r2SCAN meta-GGA gives Co4 Ge1 La2 Si3 (space group P4mm, #99) an occupation n_4s per Ge atom of 1.4, a centroid of the occupied Ge 4s PDOS (EF = 0) of -9.10 eV, an occupation n_4p per Ge atom of 3.0, a centroid of the occupied Ge 4p PDOS (EF = 0) of -3.22 eV, an occupation n_3p per Si atom of 3.0 and a centroid of the occupied Si 3p PDOS (EF = 0) of -3.30 eV.

r2SCAN meta-GGA predicts that As1 K1 O6 Se1 (space group P312, #149) has an ab-plane effective electron mass of 0.56 m_0 and a conduction-band effective mass along c of 1.3 m_0.

r²SCAN+rVV10 predicts that the calcium silver uranium sulfide Ca2Ag2US6 (space group C2/m, #12) has an electron density-of-states effective mass of 22 m_0, a conduction band effective density of states Nc at room temperature of 2.6e+21 per cm³, a splitting between the lowest and second-lowest conduction bands of 0.30 eV, a hole effective mass mh* of 0.86 m_0, a valence-band density-of-states effective mass of 1.2 m_0 and an effective density of states at the valence band edge at room temperature of 3.4e+19 per cm³.

HSE06 hybrid DFT gives Ni2MnTe6 (space group C2/m) a theoretical bandgap energy of 0.0 eV.

r2SCAN meta-GGA gives Rh2IrPt intermetallic (space group Pmmm, #47) a ΔHf of 0.0 eV atom⁻¹.

r²SCAN shifted to the HSE06 gap predicts that M'-type ytterbium orthotantalate has a direct absorption onset at α = 1 μm⁻¹ of 4.63 eV, a theoretical absorption onset energy minus bandgap of 0.01 eV, a direct absorption onset at α = 10 μm⁻¹ of 5.39 eV, a 589 nm absorption coefficient due to k-conserving transitions of 0.00 per μm and an ideal solar cell efficiency η (thickness L = 0.5 μm, direct absorption) of 0.0 %.

r2SCAN meta-GGA predicts that YMgPdPt (space group F-43m) has a density of states at the Fermi level with spin-orbit coupling of 0.53 per eV per atom.

r²SCAN+rVV10 gives the thallium gallium iodide TlGa3I8 (space group C2/m, #12) an average partial charge on thallium by Bader partitioning of 0.66 e, an average partial charge on gallium by Bader partitioning of 0.90 e and an average partial charge on iodine by Bader partitioning of -0.42 e.

r2SCAN meta-GGA predicts that Cu3Ag4 intermetallic (space group I4mm, #107) has a mean atomic volume of 15 Å^3/atom.

r2SCAN meta-GGA gives Gd1 K2 O8 Rb1 Ta2 (space group P-3m1, #164) a saturation magnetic polarisation Js of 0.32 T.

r²SCAN+rVV10 gives the calcium indium tin sulfide CaIn4SnS8 (space group R3m, #160) an avg. Bader vol. (Ca) of 15.3 Å³, an avg. Bader vol. (In) of 17.1 Å³, an avg. Bader vol. (Sn) of 20.4 Å³ and an avg. Bader vol. (S) of 30.2 Å³.

r²SCAN+rVV10 predicts that C6H7ClN2O3 (space group P2_1/c, #14) has a NN H–N separation of 1.06 Å, a NN C–H separation of 1.08 Å, a NN O–N separation of 1.22 Å, a NN C–O separation of 1.31 Å, a shortest C–C bond length of 1.37 Å and a NN H–Cl separation of 1.96 Å.